Calculated properties

When Al3 Ca1 Pt2 (space group #12) is calculated with r2SCAN meta-GGA, the CIELAB lightness L* is 86, the a* is -2, the CIE 1976 b* coordinate is 17 and the CIE 1976 a,b chroma is 17.